Task: estimate the the Boltzmann equation for a metal (r2SCAN, scaled by Ziman's formula, with PBEsol's spin-orbit correction) result for Au2CuSbTe4 [I-42m].
Answer: phonon-limited resistivity at 77 K from the Ziman formula (r2SCAN, including any spin-orbit correction) 30.79 μΩ-cm

Q: What does DFT (r2SCAN) give for LiNi6Si4 [P-6m2]?
A: The bulk modulus B0 is 172 GPa.

Q: What does a fit to the RPA's screening (on r2SCAN's bands) give for ZnCu2SiTeSe3 [Cm]?
A: The range-separation parameter μ is 1.23 Å⁻¹.

Q: What does Boltzmann equation in r2SCAN+rVV10 give for Pb2AsI [R-3m]?
A: The wave-like tunneling fraction of the lattice thermal conductivity at 300 K from the Boltzmann transport equation with r2SCAN is 6.00 % and the r2SCAN BTE mode-averaged phonon linewidth normalized by frequency at 300 K is 3.50 %.